DFT results

With r2SCAN, we obtain for the (011) surface of Ba2TiO4 (P21/c) (ending in O over O and Ba, from the bulk band edges) a VBM depth below vacuum of 5.08 eV.
Calculations on the (10-10) surface plane of MgHgSe$_{2}$ (P3m1, trigonal) (MgSe-terminated, with HgSe beneath, from the bulk band edges) with HSE06 yield a VBM depth below vacuum of 5.98 eV.
With HSE06, we obtain for the (001) surface plane of double perovskite Ca$_{2}$FeSbO$_{6}$ (Ca$_{2}$O$_{2}$-terminated, with 2 O beneath, from the bulk band edges) a VBM depth below vacuum of 5.02 eV.
Calculations on the (10-1) surface of Ca2CrTaO6 (P21/c) (ending in 2 O over O, from the bulk band edges) with r2SCAN+U yield a VBM depth below vacuum of 5.48 eV.
Calculations on the (001) surface of Ca2InRhO6 (P21/c) (ending in O over Ca2O, from the bulk band edges) with HSE06 yield a VBM depth below vacuum of 5.05 eV.
Calculations on the (100) surface plane of Sr$_{2}$GeSe$_{2}$S$_{2}$ (Ama2, orthorhombic) (terminated by a half layer of Sr, with Se beneath, from the bulk band edges) with r2SCAN+rVV10 yield a VBM depth below vacuum of 5.03 eV.
Calculations on the (110) surface of Bi13O20 (I23) (ending in half a plane of Bi over 3 O, from the bulk band edges) with HSE06 yield a VBM depth below vacuum of 5.35 eV.
With HSE06, we obtain for the (001) surface plane of Zn$_{2}$SnGeAs$_{4}$ (I-4, tetragonal) (terminated by a half layer of As, with ZnGe beneath, from the bulk band edges) a VBM depth below vacuum of 5.36 eV.